Computed values

Task: estimate the HSE06 result for a Si DB backed by three N atoms near the interface of Si₃N₄ with the polar faces of GaN (5.1 Å into the amorphous Si3N4 from interface 2, the N face, (000-1), of GaN against Si3N4, total charge 0, reaction: among the atoms of Si-H + NH3, a step that breaks Si-H, Si-H and N-H and forms Si-H, Si-H and H-N) (remark: one path at one site in one model; not checked against measurements).
Answer: initial-state energy relative to the isolated neutral passivated site and gas-phase NH₃ 0.71 eV and FS energy vs. lone neutral passivated center and NH₃(g) 0.71 eV